crystal	space group	theory	remark	result
tetragonal CrFe<sub>2</sub>Ru	I4/mmm	MACE-MPA-0 (machine-learned potential)	-	polycrystalline shear modulus in the Voigt-Reuss-Hill approximation 83.60 GPa; aggregate Young's modulus Y (VRH) 210.7 GPa; elastic stiffness coefficient c<sub>11</sub> 195.5 GPa; elastic stiffness coefficient c<sub>12</sub> 121.2 GPa; elastic stiffness coefficient c<sub>13</sub> 112.2 GPa; elastic stiffness coefficient c<sub>33</sub> 237.4 GPa
tetragonal CuFe<sub>4</sub>V<sub>5</sub>	P4/mmm	SevenNet-l3i5 (machine-learned potential)	doubtful: it relaxed to a cell whose proportions differ from the given one's by over 8%	polycrystalline shear modulus in the Voigt-Reuss-Hill approximation 38.08 GPa; aggregate Young's modulus Y (VRH) 106.2 GPa; elastic stiffness coefficient c<sub>11</sub> 208.7 GPa; elastic stiffness coefficient c<sub>12</sub> 154.9 GPa; elastic stiffness coefficient c<sub>13</sub> 149.1 GPa; elastic stiffness coefficient c<sub>33</sub> 189.5 GPa
cubic Fe<sub>4</sub>PdPt	F-43m	MACE-MPA-0 (machine-learned potential)	-	polycrystalline shear modulus in the Voigt-Reuss-Hill approximation 80.04 GPa; aggregate Young's modulus Y (VRH) 207.4 GPa; elastic stiffness coefficient c<sub>11</sub> 258.2 GPa; elastic stiffness coefficient c<sub>12</sub> 124.9 GPa; elastic stiffness coefficient c<sub>44</sub> 90.45 GPa; Poisson's ratio (Voigt–Reuss–Hill average) 0.296
monoclinic Co<sub>4</sub>NiPd	Cm	EAM (force field)	-	polycrystalline shear modulus in the Voigt-Reuss-Hill approximation 56.46 GPa; aggregate Young's modulus Y (VRH) 152.6 GPa; Poisson's ratio (Voigt–Reuss–Hill average) 0.351; longitudinal sound velocity v<sub>l</sub> (polycrystalline) 5.129 km/s; transverse sound velocity v<sub>t</sub> of the polycrystalline aggregate 2.456 km/s; θ<sub>D</sub> from the mean sound velocity 360.6 K